First-principles data

HSE06+D3(BJ) gives triclinic C12H14Cl2N2O8 in P-1 a calculated energy band gap of 4.74 eV.

MACE-MPA-0 (machine-learned potential) gives tetragonal HfTaGe in I4/mmm an arithmetic mean of the Voigt and Reuss shear moduli of 60.15 GPa, a Young's modulus E in the Hill approximation of 160.6 GPa, a C11 of 197.3 GPa, a C12 of 175.3 GPa, a C13 of 107.1 GPa and a C33 of 289.4 GPa.

EAM (force field) gives tetragonal ZrFePd2 in I4/mmm a K0 of 181 GPa.

HSE gives β-MnO2 (+0.75% biaxial strain in the (001) plane) a (001) out-of-plane strain of -0.449 %.

SCAN predicts that monoclinic Pt2AgNiSi4 in Pm has a N(E) within ~0.2 eV of EF of 0.314 states/eV per atom.

r²SCAN predicts that orthorhombic Ba2Pd3O5 in Cmmm (at 15 GPa) (remark: doubtful) has a c-axis lattice parameter of 3.434 Å.

HSE gives tetragonal BaPdBN in P4/nmm (on the lattice of CaPdBN) a N(E) within ~0.2 eV of EF of 0.121 states/eV per atom.

v2-sregTM predicts that hexagonal Zr2SiC in P63/mmc (on the lattice of Nb2SiC) has a N(E) within ~0.2 eV of EF of 0.377 states/eV per atom.